[HSE06] LiIO2F2 [Cmcm]: calculated bandgap energy = 5.65 eV
[r2SCAN] Ba3Hf2SbO9 [P3m1]: net spin moment = 0.00 μB per atom
[r2SCAN+rVV10] tetragonal PbTh [I41/amd]: formation energy from the elements = -0.36 eV per atom
[r2SCAN] tetragonal SrBaH2I2 [P4mm]: bulk modulus = 23 GPa
[an optimally tuned hybrid (PBE-based)] tetragonal Ga2ZnGeN4 [P-42m]: optimally tuned αSR = 21.3 %, spread Ω of the Wannier function used in the optimal tuning = 1.48 Å²
[r2SCAN] hexagonal InTlSr [P63mc]: width of the photon-energy range with indefinite permittivity = 0.00 eV, metric chroma (C*) = 3, CIE 1976 lightness (L*) = 87, a* (+ red, − green) = -1, colour coordinate b* = 3, minimum plasma energy over polarizations = 1.54 eV
[r2SCAN] trigonal InCd2Au2 [P-3m1], spin-restricted: formation energy from the elements = -0.24 eV per atom
[r2SCAN] Heusler Pd2MgSb: calculated bandgap energy = 0.00 eV
[r2SCAN] YTe [P63/mmc]: width of the photon-energy range with indefinite permittivity = 0.00 eV, metric chroma (C*) = 39, CIE 1976 lightness (L*) = 69, a* (+ red, − green) = 11, colour coordinate b* = 37, minimum plasma energy over polarizations = 1.93 eV
[r2SCAN] cubic AgPt7 [Fm-3m]: net spin moment = 0.00 μB per atom
[r2SCAN] tetragonal AgO (silver(II) oxide) [I41/acd]: mass per unit volume = 7.88 g/cm3, energy relative to competing phases = 33 meV/atom, cohesion energy = 2.98 eV per atom, electronic density of states at the Fermi level N(EF) = 0.44 per eV per atom [experiment: AgO (P21/c): density = 7.483 g/cm³ (298 K)]
[r2SCAN] YB3O6 [C2/c]: ε∞ = 3.14